DFT results

| Crystal | Space group | Case | Functional | Remark | Result |
|---|---|---|---|---|---|
| Th3P4-type La3Se4 | - | barium substitutional on lanthanum (Ba_{La}), 1 in 12 | r2SCAN+SOC | - | substitution energy -0.30 eV |
| Ru2Pt3 | R-3m | - | PBEsol | - | density of states N(E) averaged over approximately EF ± 0.2 eV 1.039 states/eV per atom; Voigt–Reuss–Hill shear modulus 122.1 GPa; VRH Young's modulus 323.3 GPa; stiffness matrix element C11 548.3 GPa; stiffness matrix element C12 217.6 GPa; stiffness matrix element C13 181.8 GPa |
| magnesium acetylide (MgC2) | P4_2/mnm, tetragonal | - | optB88-vdW | - | computed widest DOS gap near the Fermi level EF 2.694 eV; computed electronic gap between occupied and empty levels 2.694 eV |
| cesium lead bromide (CsPbBr3) | Cmcm, orthorhombic | chlorine substitutional on bromine (Cl_{Br}) (4-fold site), 1 in 18 | HSE06 | doubtful: it includes the strain energy of another functional's geometry | substitution energy -0.23 eV |
| YTe2 | P4/nmm, tetragonal | (1 0 0)-oriented surface, 19.7 Å film | HSE06 | - | vacuum work function 5.48 eV |
| Li9NS3 | Pm-3m | neutral N-on-S antisite, 52-atom cell, from the pure elements | r2SCAN | - | energy of formation 4.96 eV |
| In2SeS | P6_3mc, hexagonal | sheet, 2 layers | rVV10 | - | electron effective mass 0.18 m₀ |
| Al2LaSr2Ge4 | C2/m, monoclinic | - | PET-OMAD-S (machine-learned potential) | - | Voigt–Reuss–Hill shear modulus 31.97 GPa; VRH Young's modulus 80.50 GPa; highest phonon frequency at q = 0 for the cell used in the calculation 308.7 cm⁻¹; alloy formation enthalpy from the C2/m parent compounds Sr3Al2Ge4 and La3Al2Ge4 21.66 meV atom⁻¹; polycrystalline Poisson's ratio ν (Hill average) 0.259; polycrystalline P-wave velocity 4.327 km/s |
| PdPtZr6 | Pm-3, cubic | hafnium substitutional on zirconium (Hf_{Zr}), 1 in 24 | PBEsol | - | density of states N(E) averaged over approximately EF ± 0.4 eV 1.107 states/eV per atom |
| CuScSrSeTe2 | Cmcm, orthorhombic | (1 1 0)-oriented surface, 7.9 Å film | PBEsol | - | ionization energy 4.72 eV |
| Ga3InAs4 | P3m1, trigonal | silicon substitutional on indium (Si_{In}), 1 in 4 | BEEF-vdW | doubtful: it includes the strain energy of another functional's geometry | substitution energy 0.73 eV |
| Hf2TiS6 | P-31m, trigonal | - | r2SCAN | doubtful: it includes the strain energy of another functional's geometry | formation energy from the elements -1.71 eV per atom |
| Zr3HfN2 | Amm2, orthorhombic | sulfur substitutional on nitrogen (S_{N}) (next to 1 Hf and 5 Zr), 1 in 8 | MACE-MPA-0 (machine-learned potential) | - | substitution energy 1.68 eV |
| Mg2RhIn3 | Pmma | neutral Mg-on-Rh antisite, 24-atom cell, from the pure elements | r2SCAN+D3(BJ)-ATM | doubtful | energy of formation 2.23 eV |
| Cu2PbSr3O6 | C2, monoclinic | - | MACE-MPA-0 (machine-learned potential) | - | formation energy from the elements -1.91 eV per atom |
| Pt2Ni3Rh3Ag | Cm, monoclinic | - | HSE06 | - | atomic volume 14.0 A^3/atom |